Calculated properties

compound  system  method  remark  ε(0/-2) − E_VBM, 4H-SiC [eV]
C-for-Si substitution in the near-interface region of the SiO₂/4H-SiC(1-100) stack  at a depth of 2.7 Å in amorphous SiO₂ from interface 1, 4-fold coordinated by O  r²SCAN  one site in one model; one charge is only metastable; the same calculation in HSE06 missed its lab check  2.88